Sb4GaAs5 [I-4], on the lattice of In4GaAs5 by DFT (PBEsol) => density of states within about 0.2 eV of the Fermi level 0.513 states/eV per atom
Zr2PtNi3In2 [P-4m2] by DFT-LDA => density of states within about 0.2 eV of the Fermi level 0.737 states/eV per atom